Calculated properties

Hf on nitride planes Al·Al·Al·Ga·Al·Al·Ga·Al·Al on GaN at −1% strain by PBE (remark: planes in order from the GaN) => n_s 11.8 10¹²/cm², φ_b,mean 1.20 eV, minimum nitride-plane buckling Δz_min 0.59 angstrom, two-dimensional electron gas (2DEG) depth 13.6 angstrom, subband energy separation 0.327 eV
TiC/13 ML AlN/GaN at −1.2% strain with In in channel monolayer 2 by LDA (remark: planes in order from the GaN) => n_s 20.5 10¹²/cm², φ_b,mean 2.36 eV, minimum nitride-plane buckling Δz_min 0.56 angstrom, two-dimensional electron gas (2DEG) depth 3.46 angstrom, subband energy separation 0.967 eV
NbN on nitride planes Al·Al·Al·Al·Al·Al·Al·In·Al·Al·Al·Al on GaN at +0% strain by PBE (remark: planes in order from the GaN) => n_s 11.5 10¹²/cm², minimum nitride-plane buckling Δz_min 0.58 angstrom, two-dimensional electron gas (2DEG) depth 13.7 angstrom, subband energy separation 0.329 eV
NbC-gated AlN/GaN under −2.2% strain with a 12 ML barrier and In incorporated in channel monolayer 3 by LDA (remark: planes in order from the GaN) => n_s 21.2 10¹²/cm², φ_b,mean 2.28 eV, minimum nitride-plane buckling Δz_min 0.58 angstrom, two-dimensional electron gas (2DEG) depth 5.60 angstrom, subband energy separation 1.19 eV
TiN/13 ML AlN/GaN at +0% strain with In in channel monolayer 3 by PBE (remark: planes in order from the GaN) => n_s 29.2 10¹²/cm², φ_b,mean 1.77 eV, minimum nitride-plane buckling Δz_min 0.57 angstrom, two-dimensional electron gas (2DEG) depth 5.78 angstrom, subband energy separation 0.969 eV
Zr on nitride planes Al·Al·Al·Al·Al·Al·Ga on GaN at −1.1% strain, In in channel plane 2 by DFT-PBEsol (remark: planes in order from the GaN) => n_s 16.3 10¹²/cm², φ_b,mean 1.73 eV, minimum nitride-plane buckling Δz_min 0.58 angstrom, two-dimensional electron gas (2DEG) depth 3.66 angstrom, subband energy separation 0.926 eV
HfN on GaN with an interlayer of 13 aluminum nitride planes followed by one gallium nitride plane (strain +0%, indium in plane no. 3 of the channel) by LDA (remark: planes in order from the GaN) => n_s 52.6 10¹²/cm², φ_b,mean 1.35 eV, minimum nitride-plane buckling Δz_min 0.53 angstrom, two-dimensional electron gas (2DEG) depth 5.24 angstrom, subband energy separation 1.04 eV
Sc/AlN (12 ML)/GaN at +0.5% strain with In in channel plane 3 by PBE (remark: planes in order from the GaN) => n_s 42.7 10¹²/cm², φ_b,mean 1.24 eV, minimum nitride-plane buckling Δz_min 0.56 angstrom, two-dimensional electron gas (2DEG) depth 5.64 angstrom, subband energy separation 0.960 eV